DFT results

When an unsupported (101) nanosheet comprising 8 cationic layers of orthorhombic Pca21-Hf0.5Zr0.5O2 (3 F⁻ added at the positive polar surface and 3 F replacing O at the negative one per 74 Å², 1×2 in-plane supercell, polar c axis, Hf planes alternating with Zr planes) is calculated with one-shot HSE06 on r2SCAN+rVV10 orbitals and geometries (remark: not checked against measurements; the bare film is only metastable), the shift in bulk-based ionization potential from the bare-slab value (averaged over both surfaces) is 0.78 eV.